At the HSE06 level, Be substituting for Zn in ZnSnSb2 (space group I-42d) (1 in 8) (remark: doubtful: it includes the strain energy of another functional's geometry) shows a substitution energy of 0.41 eV.

At the r2SCAN+rVV10 level, a Br-on-Se substitution (site 2 of 2) in ordered MoS0.25Se0.5Te1.25 (space group Cm) (1/4 substitution) shows a substitution energy of 0.86 eV.

According to r2SCAN, InGa4P5 (space group I-4) has a unit-cell parameter a of 8.755 angstrom and a cell parameter along the c axis of 5.544 angstrom.

At the r2SCAN+rVV10+SOC level, a C-on-N substitution (next to 6 Ta) in Ta2MoN3 (tantalum molybdenum nitride) (space group P-6m2) (1/12 substitution) shows a DOS near EF (about ±0.4 eV) of 0.269 states/eV per atom.

At the MACE-MPA-0 (machine-learned potential) level, MoCoNi2 (space group Cmcm) shows a B0 of 232 GPa.

According to MS1, the (010) surface of Pt2B (space group Fddd) (10.7 Å film) has a DOS near EF (about ±0.2 eV) of 0.388 states/eV per atom.

At the SevenNet-l3i5 (machine-learned potential) level, a neutral Cd-on-Zn antisite in CdZnO2 (space group P-4m2) (32-atom cell, from the pure elements) shows a defect formation enthalpy ΔHf of 0.94 eV.

According to r2SCAN+D3(BJ), a Hf-on-Zr substitution (4-fold site) in Zr3Ge2 (zirconium germanide) (space group P4/mbm) (1/18 substitution) has a substitution energy of 0.17 eV.

According to PBEsol, a neutral Pb-site vacancy (next to 1 Se and 5 Te) in CdPb5Se3Te3 (space group P1) (supercell of 24 atoms) has an average outward breathing displacement of the defect's nearest neighbours of -0.053 angstrom and a maximum atomic displacement in the host lattice of 0.551 angstrom.

According to r2SCAN, intermetallic Co4PdNi (space group P3m1) has an elastic stiffness constant C13 of 116.8 GPa, an elastic stiffness constant C33 of 366.4 GPa, an elastic stiffness constant C44 of 66.78 GPa, a largest atomic spin magnetic moment of 2.004 Bohr magnetons, a Poisson's ratio (Voigt–Reuss–Hill average) of 0.315 and a vL (polycrystal) of 5.806 km/s.

At the LDA level, intermetallic MgNbOsGa (space group F-43m) (remark: doubtful: it includes the strain energy of another functional's geometry) shows a formation energy of -0.19 eV/atom.

According to PBEsol, MgCuAgI4 (magnesium copper silver iodide) (space group I-4) has a computed electronic band gap of 1.91 eV.

At the PBEsol level, a Sr-on-Ba substitution in Ba2P (barium phosphide) (space group Cmce) (1/16 substitution) shows a unit-cell parameter a of 4.559 angstrom, a lattice constant b of 7.836 angstrom, a cell parameter along the c axis of 15.91 angstrom, an average distance from the impurity site to the 3 nearest atoms of 3.025 angstrom and a per-atom volume change ΔV/V0 of -1.106 %.

At the vdW-DF2 level, a neutral La-site vacancy in La2CrIr3P4 (lanthanum chromium iridium phosphide) (space group P-4m2) (supercell size: 30 atoms, reference: pure elements) (remark: not the ground state; doubtful: it includes the strain energy of another functional's geometry) shows a defect formation enthalpy ΔHf of 3.28 eV.

According to r2SCAN+rVV10, a (001) slab of UB12 (uranium boride) (space group Fm-3m) (t_film = 11.1 Å) has a work function Φ of 5.10 eV. As measured, UB12 (Fm-3m) has a work function of 2.96 eV (298 K).

At the r2SCAN level, Sc4P3S (space group Cmmm) shows a formation energy of -1.88 eV/atom.

According to PBEsol, a (10-10)-oriented intermetallic Mg2Pd3Sn surface (space group P-3m1) (t_film = 11.7 Å) has a work function Φ of 3.74 eV.

According to PBEsol, Ga substituting for Fe in a sheet of Fe2NiTe2 (1 in 8) (remark: doubtful) has a work function Φ of 4.08 eV.

According to HSE06, a neutral native Zn interstitial in ZnNi2Se4 (zinc nickel selenide) (space group I4_1/amd) (supercell of 28 atoms) (remark: doubtful: a label or description may not fit the structure that was computed) has a DOS near EF (about ±0.4 eV) of 0.456 states/eV per atom.

According to vdW-DF, Li substituting for Mg in MgAs2 (space group I4122) (1 in 16) (remark: doubtful: it includes the strain energy of another functional's geometry) has a substitution energy of 0.83 eV.

At the HSE03 level, a (11-20)-oriented intermetallic LaPtPdIn surface (space group P-6m2) (t_film = 11.5 Å) shows a work function Φ of 3.50 eV.

At the optB88-vdW level, a (100)-oriented intermetallic CaMg2Zn9 surface (space group C2/m) (t_film = 8.5 Å) (remark: doubtful: it includes the strain energy of another functional's geometry) shows a surface formation energy of 1.35 J/m^2.

According to r2SCAN, Li substituting for Pd (5-fold site) in Ca2RhPd3Ge4 (space group P-4m2) (8.33% Li) has a DOS near EF (about ±0.4 eV) of 0.423 states/eV per atom.

At the r2SCAN level, intermetallic Hf6MnSn2 (space group P-62m) shows a unit-cell parameter a of 7.980 angstrom and a cell parameter along the c axis of 3.377 angstrom.

According to HSEsol, the (110) surface of Ge2SbTe4 (space group C2/m) (7.8 Å film) has a work function Φ of 4.95 eV.

According to PBEsol+D3(BJ), the (100) surface of LaInOSe2 (space group P4/nmm) (4.1 Å film) has a computed electronic band gap of 1.71 eV.

At the r2SCAN level, Zn8S3O2SeTe2 (space group Pmm2) shows a DOS near EF (about ±0.4 eV) of 0.091 states/eV per atom.

According to HSE06, SiC (space group Amm2) has a computed widest gap in the density of states around EF of 1.059 eV and a computed electronic gap between occupied and empty levels of 1.059 eV. When SiC (6H, P63mc) is measured, the band gap is 3.0 eV (indirect).

At the MS0 level, Sn6Ti3S6PSe11 (space group Cm) shows a DOS near EF (about ±0.4 eV) of 0.373 states/eV per atom.

At the HSE06 level, a (010) slab of Rb2CaSn2Se4 (rubidium calcium tin selenide) (space group C2/m) (t_film = 8.3 Å) shows a mean nearest-neighbour distance of 2.757 angstrom, a distance between the top and bottom atomic planes of the slab of 7.049 angstrom and a minimum interatomic distance of 2.514 angstrom.

According to r2SCAN, NbS (niobium sulfide) (space group P-3m1) has a DOS near EF (about ±0.4 eV) of 0.582 states/eV per atom.

At the PET-MAD-S 1.6+D3(BJ) (machine-learned potential) level, LaFAt2 (space group R3m) shows a modulus of rigidity (Hill average) of 14.50 GPa, an isotropic Young's modulus in the Voigt–Reuss–Hill (VRH) scheme of 36.82 GPa, an elastic stiffness constant C11 of 67.58 GPa, an elastic stiffness constant C12 of 31.19 GPa, an elastic stiffness constant C13 of 6.84 GPa and an elastic stiffness constant C33 of 36.21 GPa.